Computed values

Crystal	Space group	Theory	Result
Cd4SeTe3	P-43m, cubic	hybrid DFT (HSE06)	computed smallest valence-to-conduction band separation at the same k-point 1.44 eV
HfSSe	P2_1/m, monoclinic	HSE06+D3	computed smallest valence-to-conduction band separation at the same k-point 1.35 eV; mass density 7.09 g cm⁻³; decomposition energy (negative if stable) 4 meV atom⁻¹
Cu2InBS4	I-4	B3LYP	computed smallest valence-to-conduction band separation at the same k-point 2.59 eV; computed band gap with SOC 2.51 eV; mass density 4.26 g cm⁻³; decomposition energy (negative if stable) 53 meV atom⁻¹
Mg4O10Ti3	Pbca, orthorhombic	hybrid DFT (HSE06)	computed smallest valence-to-conduction band separation at the same k-point 4.22 eV; mass density 3.94 g cm⁻³; decomposition energy (negative if stable) 76 meV atom⁻¹